[LAK on r2SCAN geometries] a-InGaZnO (In:Ga:Zn = 1:1:4), O atom (bonded to 2 Ga and 1 Zn; 2.77 Å from the defect) at interstitial H (charge -1; as a hydroxyl; nearest metals Ga at 2.4 Å, Zn at 2.5 Å, Zn at 2.6 Å, Ga at 2.8 Å and Ga at 3.0 Å) (remark: such values missed their lab check; a learned potential made the glass; it may ionize in a larger cell; metals trap two of the electrons, and in HSE06 such forms are almost never as stable as charge +1): C_Q(¹⁷O) = 4.72 MHz
[detailed balance with unit sticking on rev-vdW-DF2] H2O adsorbed on Ir(111) (remark: this method missed its lab check on binding energies): log10 of the desorption rate constant in s⁻¹ at 200 °C = 10.0, log10 of the desorption rate constant in s⁻¹ at 300 °C = 10.8, log10 of the desorption rate constant in s⁻¹ at 400 °C = 11.3
[HSE06] Sc/Ta co-doped tetragonal ZrO2 (P42/nmc) with 3.12% Sc and 3.12% Ta on the cation sites, stress-free, Zr30ScTaO64 SQS supercell, one configuration (remark: not checked against measurements): computed band gap (counting any defect levels) = 5.61 eV
[a collision-limit estimate on ωB97M(2)//PBE0-D3(BJ)] gas-phase reaction V(NEt2)4 → V(NEt2)3 + NEt2 (remark: not checked against measurements): log10 of an upper bound on the high-pressure rate constant in s⁻¹ at 200 °C = -13.1, log10 of an upper bound on the high-pressure rate constant in s⁻¹ at 300 °C = -7.2, log10 of an upper bound on the high-pressure rate constant in s⁻¹ at 400 °C = -3.0
[HSE06] hydrogen interstitial near the heterointerface of an amorphous HfO2 film on amorphous InGaZn4O7, distance to interface 2 = 1.6 Å, in a-InGaZn4O7, CN(O) = 1 at q = +1, CN(Hf) = 1 and CN(Zn) = 2 at q = -1 (remark: one site in one model; one charge is only metastable; its depth differs with its charge; this method missed its lab check; includes rebonding): mass-weighted distortion ΔQ (+1/-1) = 11.8 amu^½ Å
[HSE06 ΔSCF on r2SCAN+rVV10 geometries] bare monoclinic HfO2(-111), N atom (in C6H18HfN3; bonded to 2 C and Hf) of the adsorbed product of the step Hf(NMe2)4 → Hf(NMe2)3* + NMe2*, coverage 0.76 per nm² (remark: its lab check passed, but had no case like this; the product may have lower forms): N 1s XPS peak position on a binding-energy scale zeroed at the adsorbate-free surface's vacuum level and calibrated with one measured line = 402.99 eV
[r2SCAN] wurtzite beryllia (P63mc): on-site force constant of Be along the softest direction = 15.8 eV/Å², intermediate principal value of the onsite force-constant tensor Φii of the beryllium atom = 16.9 eV/Å², on-site force constant of Be along the stiffest direction = 16.9 eV/Å²
[B3LYP-D4/C-PCM with no outer waters] water-solvated [WO2(C2H4NO2)(C2H5NO2)(OH)] complex, distorted octahedral, singlet, ligand bound by 1 amine N and 2 carboxyl O, protonated at amine N; ligand, in any protonation state: glycinate: maximum harmonic frequency ω_max = 3776 cm-1
[PBEsol] Sn-alloyed polar Pca2₁ ZrO2 with Sn on 25% of cation sites, stress-free, Zr24Sn8O64 SQS supercell, one configuration (remark: not checked against measurements; uncertain, as one strain is very soft): bulk modulus (Voigt–Reuss–Hill average) = 116 GPa, G_VRH = 82 GPa
[r2SCAN+rVV10] amorphous SiO2 surface with an OH density of 4.1 nm⁻², reaction [C4H9O3P]H* + Hf(MeCp)2Me(OMe) → [C4H9O3P]Hf(MeCp)2(OMe)* + CH4 (Hf(MeCp)2Me(OMe) = methoxo(methyl)bis(methylcyclopentadienyl)hafnium) at a full inhibitor layer of butylphosphonic acid (bound by BuPO3H2 + OH* → PC4H10O3* + H2O; 3.4 per nm²), less one molecule per cell,, lateral cell area: 1.45 nm² (remark: not checked against measurements; from a constrained structure, not a true saddle; one patch of a glass that a learned potential made; the slab has a lower form; the true top may be higher): transition-state energy relative to the separated reactants = -0.24 eV, Ea from the adsorbed state = 0.62 eV
[r2SCAN ΔSCF] amorphous HfO2 between TaN(001) electrodes, Hf atom (bonded to 7 O at 2.17 to 2.32 Å and 1 N at 2.39 Å; 2.7 Å into the amorphous HfO2 from the electrode's outer plane) in a stack (remark: atoms' shifts narrowly missed their lab check; one small model of the interface; the oxide's binding energies are probably too high): offset of the solid's Fermi-referenced Hf 4f binding energy from the vacuum-referenced Hf 4f ionization energy of gaseous HfF4 = -8.70 eV
[PBEsol] polar orthorhombic (Pca21) Hf0.5Zr0.5O2 with Zn on 3.12% of the cation sites and compensating vacancies on 1.56% of the O sites, film orientation (111), biaxial strain -2%, alloy model: one Zr16Hf15ZnO63 SQS, domain state: single, tensor axes: 1 = long axis, 3 = P direction from the fluorite reference (remark: not checked against measurements): stress-form piezoelectric constant (e33) = -1.82 C m⁻², stress-form piezoelectric constant (e31) = -1.20 C m⁻², stress-form piezoelectric constant (e32) = -1.73 C m⁻², stress-form piezoelectric constant (e15) = -0.18 C m⁻², stress-form piezoelectric constant (e24) = 0.71 C m⁻²
[ωB97M-V//PBE0-D3(BJ)] gaseous TiCl4, 10 Pa in a N2 background of 100 Pa (remark: not checked against measurements): log10 f_monomer at equilibrium, formula-unit basis, 100 °C = 0.0, log10 f_monomer at equilibrium, formula-unit basis, 200 °C = 0.0, log10 f_monomer at equilibrium, formula-unit basis, 300 °C = 0.0, log10 f_monomer at equilibrium, formula-unit basis, 400 °C = 0.0
[PBE0-D3(BJ)] gaseous LaHCl2: interatomic distance between the central lanthanum atom and the hydrogen atom of the ligand = 2.079 Å, interatomic distance between the central lanthanum atom and the chlorine atom of the ligand = 2.572 Å, intrinsic atomic orbital (IAO) charge of the central La atom = 1.14 e, Q_Bader of the central La = 2.03 e
[ωB97X-D3(BJ)] vapor-phase conversion of In(CH3)3 and CH3 into In(CH2)(CH3)2 and CH4 by an abstraction mechanism: net atomic charge of In in the first product by Hirshfeld partitioning = 0.58 e, interatomic distance R(C-H) of the newly created bond in the second product = 1.10 Å, Mayer bond order (MBO) of the newly formed C–H bond in the second product = 1.00, partial atomic charge of carbon in the second product (Hirshfeld method) = -0.17 e
[r2SCAN-D4//ωB97X-D3(BJ)] GeF + Br⁻ channel of DEA to gaseous GeFBr (remark: not checked against measurements): 0 K thermochemical threshold energy = 0.38 eV
[ωB97M-V//ωB97X-D3(BJ)] gaseous Mo(CO)2(PMe3), name: dicarbonyl(trimethylphosphine)molybdenum: 2S+1 (ground state) = 1
[r2SCAN+rVV10] anatase TiO2 co-doped with 1 Ba substituting for Ti and 2 interstitial H per 8 formula units, most stable configuration found, cell and ions fully relaxed, Cm symmetry (remark: not checked against measurements): ⟨Ti–X⟩ bond length = 1.934 Å, effective coordination number (ECN) of titanium = 5.6, ⟨Ba–X⟩ bond length = 2.608 Å, effective coordination number (ECN) of barium = 5.9, ⟨H–X⟩ bond length = 0.967 Å, effective coordination number (ECN) of hydrogen = 1
[r2SCAN+rVV10] (0001)-oriented wurtzite Al0.67Sc0.33N between short-circuited nitrogen-terminated TaN(111) electrodes, rock-salt TaN strained to fit a film 8 cation layers thick, ordered alloy with the less common cation in zigzag chains, sharp interfaces, single domain, polarized toward the interface in question (remark: not checked against measurements; the electrode is strained by up to 5.4%; an electrode reconstructed): Al(film)–Ta(electrode) contacts per unit interface area = 10.9 per nm², minimum Al(film)–Ta(electrode) interatomic distance d_min = 3.32 Å, avg. contact length, film Al to electrode Ta = 3.39 Å, Sc(film)–Ta(electrode) contacts per unit interface area = 10.9 per nm², minimum Sc(film)–Ta(electrode) interatomic distance d_min = 3.52 Å, avg. contact length, film Sc to electrode Ta = 3.62 Å
[harmonic transition-state theory on r2SCAN+rVV10//rev-vdW-DF2] HF* dissociation into F* + H* over Si-terminated IrSi(011) (axis order b < a < c) (remark: the same calculation in rev-vdW-DF2 missed its lab check on barriers): lg(k_fwd/s⁻¹) at 200 °C = 11.3, lg(k_fwd/s⁻¹) at 300 °C = 11.3, lg(k_fwd/s⁻¹) at 400 °C = 11.3, log10 of the reverse rate coefficient in s⁻¹ per surface site at 300 °C, for unit coverages of the reacting species = -4.9, log10 γ at 300 °C, γ = reaction probability per gas-surface collision = -0.1
[ωB97X-D3(BJ)] gaseous CuCl(CO)⁺, doublet, cation of: carbonylchlorocopper: interatomic distance d(Cu-Cl) = 2.088 Å, interatomic distance d(Cu-C) = 1.967 Å, bond angle ∠(C–Cu–Cl) = 160 °
[ωB97X-D3(BJ)] gaseous MgCp(NHMe)⁻, doublet, anion of: (cyclopentadienyl)(methylamido)magnesium (remark: the ion is at best metastable): zero-point vibrational energy (ZPVE) = 3.691 eV
[PBEsol] periodic (111) heterostructure of alternating SrTiO3 and CaHfO3 perovskite layers, 1 and 1 cation planes in turn, stress-free, space group Pc, pseudocubic axes a ≤ b ≤ c (remark: not checked against measurements; omits the quantum motion that keeps real SrTiO3 non-polar): average polar displacement of Ti along a = 0.003 Å, avg. Ti polar shift ∥ b = 0.008 Å, mean Ti polar displacement along the c axis = 0.008 Å
[rev-vdW-DF2] bare Cu(111), ordered monolayer of the phosphonic acid C11H23O3P (R-PO(OH)2 → RPO3H* + ½ H2, R = undec-10-enyl), 3.64 molecules per nm², 1 per cell (remark: not checked against measurements): per-molecule reaction energy ΔEr (from the uncoated surface and gaseous reactant, ΔEr < 0 favorable) = -2.11 eV, reaction energy per unit area relative to the uncoated surface and gas-phase molecules (negative = favorable) = -7.7 eV/nm², Φ_bare = 5.07 eV
[r2SCAN + SOC] MnP-type palladium monosilicide (Pnma) (remark: not checked against measurements): specific Sharvin conductance, (111) plane = 0.545 ×10¹⁵ S/m², average Sharvin conductance per unit area over all plane orientations = 0.540 ×10¹⁵ S/m²
[HSE06 on r2SCAN geometries] a-InGaZnO (In:Ga:Zn = 1:3:6), Zn atom (bonded to 4 O; 2.05 Å from the defect) at an O vacancy holding one H (charge -1; as H on metal; the missing O was bonded to 2 Ga and 2 Zn; nearest metals Ga at 1.3 Å, Zn at 1.8 Å, Zn at 2.0 Å, Zn at 3.1 Å and Ga at 3.6 Å) (remark: such values missed their lab check; a learned potential made the glass; metals trap two of the electrons, and in HSE06 such forms are almost never as stable as charge +1; includes a lasting rearrangement of the glass; the sign means little, as η is near 1): ⁶⁷Zn quadrupole coupling C_Q (eQV_zz/h) = 19.8 MHz
[r2SCAN ΔSCF] MIM structure with a monoclinic HfO2(010) dielectric, TiN(001) electrodes and 7.5 × 10¹⁴ cm⁻² of excess O, O atom (bonded to 2 Ti at 1.87 to 1.98 Å and 1 Hf at 2.03 Å; 1.6 Å into the monoclinic HfO2(010) from the electrode's outer plane) in a stack (remark: atoms' shifts narrowly missed their lab check; one small model of the interface; the oxide's binding energies are probably too high): binding energy of the oxygen 1s core level from the Fermi energy, calibrated using one experimental line = 529.82 eV
[TASK on r2SCAN geometries] 4H-SiC (space group P6₃mc) in which Ge replaces 2.08% of the C atoms (1.0×10²¹ cm⁻³), periodic neutral impurity centers of 3m symmetry, pseudo-cubic site with a first shell of 4 Si, pristine r2SCAN lattice vectors, non-SOC calculation (remark: the same calculation in HSE06 missed its lab check; another form is close in energy, and other methods may prefer it; other states lie between the host-like edges): computed doped-minus-undoped band gap difference using the host-like band edges = -0.347 eV
[rev-vdW-DF2] SiFI2 adsorbed on Si-terminated CoSi2(111) (remark: this method missed its lab check): formation energy relative to HF(g), SiH4(g), HI(g) and H2(g) = -3.81 eV
[r2SCAN-D4//ωB97X-D3(BJ)] gas-phase dissociation FeCp(NH2) → Fe(NH2) + Cp (remark: not checked against measurements; a ground state's spin is unsure): ΔE_diss(0 K) = 3.66 eV
[CCSD(T)//PBE0-D3(BJ)] the gas-phase reaction GaH2(SiH3) → GaH(SiH3) + H (remark: not checked against measurements): BDE at 298 K = 331.0 kJ/mol
[LDA] wurtzite-type AlN with magnesium substituted on 16.7% and tantalum on 8.33% of the cation sites, ε = +1% (biaxial), (0001) film, Al36Mg8Ta4N48 SQS supercell, collective wurtzite-to-wurtzite inversion via the layered-hexagonal geometry (remark: not checked against measurements): polarization reversal barrier = 211.1 meV per formula unit, energy of the polarization-reversed state with respect to the starting state, for a fixed dopant arrangement = 6.3 meV per formula unit, switched charge density along c divided by two (Ps) = 122.0 μC/cm²